Calculated properties

In-Ga-Zn oxide (amorphous, 10:1:1 metal atomic ratio), O atom (neighbours In at 2.12 Å (which has 5 O), In at 2.14 Å (5 O), In at 2.20 Å (5 O), Zn at 2.32 Å (5 O)), non-defective cell, melt-quench realization 1, spectrum broadened by 1 eV, photon energies calibrated using the experimental ZnO peak by r²SCAN with a full core hole (remark: such values missed their lab check; a learned potential made the glass) → O K-edge absorption threshold (taken at a cross-section of 0.25 Mb) 531.56 eV, O K-edge absorption centroid position in the 528–548 eV window 538.05 eV, energy of the 1st of 2 peaks in the oxygen K-edge X-ray absorption spectrum 533.5 eV, absorption peak position E_peak at the O K edge (peak 2 of 2) 536.5 eV
InGaZnO₄ in the amorphous phase, O atom (neighbours Ga at 1.80 Å (which has 4 O), Ga at 1.98 Å (5 O), In at 2.15 Å (6 O)), non-defective cell, melt-quench realization 6, spectrum broadened by 1 eV, photon energies calibrated using the experimental ZnO peak by LAK with a full core hole on r²SCAN geometries (remark: such values missed their lab check; a learned potential made the glass) → O K-edge absorption threshold (taken at a cross-section of 0.25 Mb) 532.11 eV, O K-edge absorption centroid position in the 528–548 eV window 538.64 eV, energy of the 1st of 4 peaks in the oxygen K-edge X-ray absorption spectrum 534.2 eV, absorption peak position E_peak at the O K edge (peak 2 of 4) 537.5 eV, energy of the 3rd of 4 peaks in the O K-edge XAS spectrum 540.7 eV, O K-edge XANES peak energy (peak 4 of 4) 544.1 eV
In-Ga-Zn oxide (amorphous, 5:1:3 metal atomic ratio), O atom (neighbours Ga at 1.82 Å (which has 4 O), Ga at 1.83 Å (4 O), Zn at 2.05 Å (5 O)), non-defective cell, melt-quench realization 2, spectrum broadened by 1 eV, photon energies calibrated using the experimental ZnO peak by r²SCAN with a full core hole (remark: such values missed their lab check; a learned potential made the glass) → O K-edge absorption threshold (taken at a cross-section of 0.25 Mb) 532.56 eV, O K-edge absorption centroid position in the 528–548 eV window 538.65 eV, photon energy hν of the single maximum in the O K-edge photoabsorption cross-section 536.3 eV
In-Ga-Zn oxide (amorphous, 2:2:1 metal atomic ratio), O atom (neighbours In at 2.11 Å (which has 6 O), In at 2.16 Å (6 O), In at 2.27 Å (6 O), In at 2.39 Å (6 O)), non-defective cell, melt-quench realization 3, spectrum broadened by 1 eV, photon energies calibrated using the experimental ZnO peak by r²SCAN with half a core hole (remark: such values missed their lab check; a learned potential made the glass) → O K-edge absorption threshold (taken at a cross-section of 0.25 Mb) 531.23 eV, O K-edge absorption centroid position in the 528–548 eV window 538.43 eV, energy of the 1st of 3 peaks in the oxygen K-edge X-ray absorption spectrum 532.7 eV, absorption peak position E_peak at the O K edge (peak 2 of 3) 538.1 eV, energy of the 3rd of 3 peaks in the O K-edge XAS spectrum 543.5 eV